First-principles data

Within hybrid DFT (HSE06), orthorhombic Cs1 Hg1 Nd1 Po3 (space group Cmcm, orthorhombic) (remark: 4f levels left out) is found to have a calculated VBM–CBM gap of 0.95 eV.